DFT results

CsCdSb [P4/nmm, tetragonal] by r²SCAN+rVV10 → modulus of elasticity in shear 10 GPa, Young's modulus (Y) 26 GPa
RbZn2Sb2 [I4/mmm, tetragonal] by r²SCAN → compression modulus 28 GPa
ZnN2O2F4 [C2/m, monoclinic] by BSE on r²SCAN → N K-edge linear dichroism 25.83 Mb, redshift of the first nitrogen K-edge peak from the conduction band onset by the Bethe-Salpeter equation 5.9 eV
DyFeB4 [Cmmm] by r²SCAN (remark: 4f moments left out) → maximum local moment m_max 1.63 μ_B, spontaneous magnetization 0.30 T, Fermi-level spin polarization magnitude 11 %, energy of the lowest non-ferromagnetic order relative to the ferromagnetic state 7 meV per magnetic atom
L12 Ni3Si by r²SCAN → compression modulus 241 GPa
SnSb2 [P-3m1, trigonal] by GGA-PBEsol → magnetic moment 0.0 μB/atom
Li5MgZnAs3 [Cm] by r²SCAN → calculated density 3.41 g/cc, energy above the convex hull of competing phases 11 meV atom⁻¹, cohesion energy 2.74 eV/atom
ZnBeS2 [I-42d] by DD-r²SCANH with spin-orbit coupling → computed Eg 4.7 eV